Simulation summary

Cu3NiTeSe3 (R3m) by LDA (remark: doubtful: it includes the strain energy of another functional's geometry) -> alloy formation enthalpy from the P-43m parent compounds Cu3NiTe4 and Cu3NiSe4 -10.71 meV per atom